{"formula": "Ba2NiP", "sg": "R3m, no. 160", "case": "neutral Ni-on-P antisite defect, 28-site supercell, all Δμ = 0 relative to the elemental phases", "xc": "MACE-MPA-0 (machine-learned potential)", "formation enthalpy [eV]": 2.58}
{"formula": "GaAlSe3", "sg": "Cmc2_1, no. 36", "case": "atomically thin sheet, 3L", "xc": "rVV10", "electron affinity (EA) [eV]": 4.58}
{"formula": "face-centered cubic Co", "case": "Hf at a substitutional site, 1 out of 27", "xc": "r²SCAN", "remark": "doubtful", "ΔE_sub [eV]": 0.45}
{"formula": "Na6CoSe4", "sg": "P6_3mc, no. 186", "case": "neutral vacancy on the Se sublattice (7-fold site), 44-atom supercell", "xc": "r²SCAN+rVV10", "remark": "doubtful", "net spin magnetic moment per cell [μ_B]": 11.95}
{"formula": "SrLaAgTe3", "sg": "P2_1/m, no. 11", "xc": "GGA-PBEsol", "ΔH_f [eV per atom]": -1.25}
{"formula": "Co2HfSi2", "sg": "I4/mmm, no. 139", "case": "Sb incorporated on the Co sublattice, 1 out of 10", "xc": "HSE06", "ΔE_sub [eV]": 4.54}
{"formula": "Ta2PdC", "sg": "R-3m, no. 166", "case": "neutral vacancy on the C sublattice, 28-atom supercell", "xc": "r²SCAN", "density of states within about 0.4 eV of the Fermi energy [states/eV per atom]": 0.556}
{"formula": "ordered Sn0.5Ge0.5SeTe", "sg": "P1, no. 1", "xc": "revTPSS", "strong-absorption onset (α = 10 μm⁻¹) [eV]": 1.416, "power reflection coefficient at 589 nm [%]": 35.87, "refractive index at a wavelength of 589 nm": 3.230, "extinction coefficient at 589 nm": 1.502, "refractive index at a wavelength of 193 nm": 1.385, "extinction coefficient at 193 nm": 1.940}
{"formula": "CaWO4", "sg": "I41/a", "case": "Ba substituting for Ca, 12.5% Ba", "xc": "HSE06", "lattice parameter a [angstrom]": 5.315, "c-axis lattice parameter [angstrom]": 11.58, "mean dopant-site bond length (CN = 8) [angstrom]": 2.655, "ΔV/V (per-atom volumes) [%]": 3.588}
{"formula": "(110)-oriented HfPd5In4 surface", "sg": "P4/mmm, no. 123", "case": "d_slab = 7.0 Å", "xc": "HSE06", "calculated energy band gap [eV]": 0.00}
{"formula": "Ag2Cu2In", "sg": "R-3m, no. 166", "xc": "GGA-PBEsol", "B_0 [GPa]": 102}
{"formula": "nine-layer rhombohedral BaRuO3", "xc": "BEEF-vdW", "density of states within about 0.4 eV of the Fermi energy [states/eV per atom]": 0.602}
{"formula": "TiMoC", "case": "(11-20)-oriented film, roughly 8 angstroms thick", "xc": "HSE06", "work function [eV]": 3.33}
{"formula": "InGa4AlN6", "sg": "P3, no. 143", "xc": "GGA-PBEsol", "hole effective mass (harmonic mean over directions) [m_0]": 0.428}
{"formula": "Sr2Ag2Ge", "sg": "C2/c, no. 15", "xc": "HSEsol", "calculated energy band gap [eV]": 0.00}
{"formula": "MoNi8", "sg": "I4/mmm, no. 139", "xc": "GGA-PBEsol", "cell volume per atom [Å³ per atom]": 10.8}
{"formula": "TaMo2Si6", "sg": "C2/m", "xc": "r²SCAN", "minimum distance between any two atoms [angstrom]": 2.612}
{"formula": "Pd4Cu3InSn", "sg": "Cm, no. 8", "xc": "mBEEF", "remark": "doubtful: it includes the strain energy of another functional's geometry", "enthalpy of mixing ΔH_mix from the C2/m end members Pd4Cu3Sn2 and Pd4Cu3In2 [meV atom⁻¹]": -1.819}
{"formula": "CrTi2NbN4", "sg": "R3m", "xc": "HSE06", "largest on-site spin moment [μ_B]": 2.533}
{"formula": "Sr4Mg3Al", "sg": "P4/mmm", "case": "neutral Mg vacancy (14-fold site), 32-atom cell", "xc": "GGA-PBEsol", "density of states within about 0.4 eV of the Fermi energy [states/eV per atom]": 0.809}
{"formula": "La5Y3Bi4As2Te2", "sg": "Cm, no. 8", "xc": "r²SCAN", "ΔH_f [eV per atom]": -1.50}
{"formula": "WMoS3Se", "sg": "Imm2", "case": "neutral Mo vacancy (site 2 of 2), 24-atom cell, from the pure elements", "xc": "r²SCAN+D3(BJ)", "formation enthalpy [eV]": 7.09}
{"formula": "BaY2O4", "sg": "Fd-3m, no. 227", "case": "neutral vacancy on the O sublattice, 28-site supercell, all Δμ = 0 relative to the elemental phases", "xc": "SevenNet-l3i5 (machine-learned potential)", "formation enthalpy [eV]": 6.73}
{"formula": "(010)-oriented TeSe surface", "sg": "P2_12_12_1, no. 19", "case": "d_slab = 16.4 Å", "xc": "GGA-PBEsol", "surface formation energy [J m⁻²]": 0.20}